{"compound": "Fe2 Ni1", "space_group": "No. 164", "method": "G0W0 from PBEsol", "electron lifetime at 2 eV (G0W0 on PBEsol) [fs]": 2.7, "inelastic mean free path λ for electrons at 2 eV from one-shot GW with a PBEsol starting point [nm]": 0.8, "inelastic mean free path λ for electrons at 5 eV from one-shot GW with a PBEsol starting point [nm]": 1.1, "inelastic lifetime τ of 2 eV holes from PBEsol-based G0W0 [fs]": 2.5, "hole IMFP at 2 eV from PBEsol-based G0W0 [nm]": 0.5, "IMFP of majority-spin electrons relative to minority-spin electrons at 2 eV (single-shot GW, PBEsol orbitals)": 23.4}
{"compound": "Al1 Fe4 Ge1", "space_group": "No. 12", "method": "G0W0 from PBEsol", "electron lifetime at 2 eV (G0W0 on PBEsol) [fs]": 3.3, "inelastic mean free path λ for electrons at 2 eV from one-shot GW with a PBEsol starting point [nm]": 1.7, "inelastic mean free path λ for electrons at 5 eV from one-shot GW with a PBEsol starting point [nm]": 1.1, "inelastic lifetime τ of 2 eV holes from PBEsol-based G0W0 [fs]": 3.7, "hole IMFP at 2 eV from PBEsol-based G0W0 [nm]": 0.7, "IMFP of majority-spin electrons relative to minority-spin electrons at 2 eV (single-shot GW, PBEsol orbitals)": 6.8}